Formula; Symmetry; Case; Theory; Hole effective mass m_h* harmonically averaged over directions [m_0]
C3H12AlN; R3m, No. 160; on the lattice of C3H12GaN; LDA; 2.806